[HSE06] Fr2AgGaF6 (space group Fm-3m, cubic), (111) biaxial strain, ε = -0.75%: calculated direct gap Eg,dir = 4.832 eV, energy relative to the unstrained structure = 0.439 meV atom⁻¹, mean in-plane stress (negative in compression) = -0.515 GPa
[GGA-PBEsol] Ta4Ru3 (space group P6/mmm, hexagonal): K0 = 261 GPa
[r²SCAN+rVV10] HfZrCrMo3 (space group R3m, rhombohedral): calculated band gap = 0.0 eV
[GGA-PBEsol] TaZrCrRu (space group P4mm, tetragonal) (remark: without LO-TO splitting): highest-frequency Γ mode without LO–TO splitting = 265 cm^-1
[GGA-PBEsol] AcZn2VN4 (space group I-42m, tetragonal), +1% [001] uniaxial strain: calculated band gap = 1.1 eV
[PET-MAD-S 1.6 (machine-learned potential)] HfNbMo2N4 (space group P2/m, monoclinic): atomic volume = 11 Å^3/atom
[PET-OMat-S (machine-learned potential)] RbYO2 (space group P6_3/mmc, hexagonal): atomic volume = 17 Å^3/atom
[evGW0@r²SCAN] yttrium niobate (YNbO4) (space group P2/c, monoclinic): calculated band gap = 5.5 eV [measured: YNbO4 (C2/c): optical gap = 4.3 eV (luminescence excitation spectrum)]
[HSE06] ordered Al0.25Ga0.75N (space group Pm-3m, cubic): calculated band gap = 2.2 eV [measured: Al0.25Ga0.75N (alloy): optical gap = 4.2 eV (film, nanostructure, 10 K, approximate absorption edge, waveguide layer in GaN quantum dot heterostructure, photoluminescence excitation)]
[r²SCAN] BeHF (space group I2_12_12_1, orthorhombic), (100) biaxial strain, ε = -1%: atomic volume = 10 Å^3/atom
[LDA] Ca122 (CaFe2As2) (space group P-3m1, trigonal) (remark: not the ground state): magnetic moment per atom = 0.9 Bohr magnetons per atom
[BEEF-vdW] ordered Cd0.125Mg0.875O (space group P3m1, trigonal): ΔEf = -2.5 eV per atom